Computed values

* orthorhombic copper germanium selenide (space group Imm2, no. 44), +0.75% uniaxial strain parallel to [010]: r2SCAN meta-GGA longest distance from Ge to its first shell of neighbours 2.506 Å, mean transverse strain -0.225 %
* C₅GeSi₄Sn₂ (space group Pmm2, no. 25), at p = 15 GPa: r2SCAN meta-GGA longest distance from Ge to its first shell of neighbours 2.397 Å, change in volume -8.255 %
* LaPtAlGe (space group Cmcm), -2% uniaxial strain along [010]: r2SCAN meta-GGA longest distance from Ge to its first shell of neighbours 2.565 Å, mean transverse strain 0.802 %
* barium germanide Ba₃Ge₄ (space group Immm, no. 71), at p = 3 GPa: r2SCAN meta-GGA longest distance from Ge to its first shell of neighbours 2.531 Å, change in volume -6.597 %
* zirconium niobium germanide Zr₂Nb₂Ge₃ (space group C2/m, no. 12), (001) biaxial strain, ε = +2.25%: r2SCAN meta-GGA longest distance from Ge to its first shell of neighbours 3.031 Å, strain normal to the (001) plane -1.343 %
* C₂Ge₃PbSi₁₄ (space group Pm, no. 6), (100) biaxial strain, ε = -1%: r2SCAN meta-GGA longest distance from Ge to its first shell of neighbours 2.417 Å, strain normal to the (100) plane 0.735 %
* Co₂CuFeGe₈La₄ (space group Cm, no. 8), at p = 5 GPa: r2SCAN meta-GGA longest distance from Ge to its first shell of neighbours 2.553 Å, change in volume -4.474 %
* Ge₆SSe₃Te₂ (space group P3m1, no. 156), +3% biaxial (0001) strain at constant perpendicular cell length: HSE06 hybrid DFT (remark: doubtful: the result may have an error that comes from the set-up or the analysis) longest distance from Ge to its first shell of neighbours 3.202 Å
* Ge2Si2C (space group Imm2), at 12 GPa: r2SCAN meta-GGA longest distance from Ge to its first shell of neighbours 2.312 Å, change in volume -8.629 %
* C54 titanium digermanide, -3% uniaxial strain parallel to [010]: r2SCAN meta-GGA longest distance from Ge to its first shell of neighbours 2.887 Å, mean transverse strain 0.262 %
* lanthanum nickel germanide LaNi₂Ge (space group Cmcm, no. 63), (001) biaxial strain, ε = +1.6%: r2SCAN meta-GGA longest distance from Ge to its first shell of neighbours 2.493 Å, strain normal to the (001) plane -1.677 %
* zirconium platinum germanide ZrPtGe (space group Pnma, no. 62), (001) biaxial strain, ε = +1%: r2SCAN meta-GGA longest distance from Ge to its first shell of neighbours 2.917 Å, strain normal to the (001) plane -0.729 %